the second transition state in the aqueous cleavage of the Si-H bond of Si(OSiH3)3-H (a cluster model of silicon's native oxide) by water (helped by NH3) (3 further explicit waters, etchant at 1 mol/L, associative path; at this point: Si-H breaks and H transfer) was studied in ωB97M-V/SMD//B3LYP-D4, where its Wiberg bond order (WBO) of the silicon–hydrogen bond to the leaving group equals 0.24, its q_IAO(central Si) equals 1.81 e and its leaving-hydrogen IAO charge equals -0.29 e.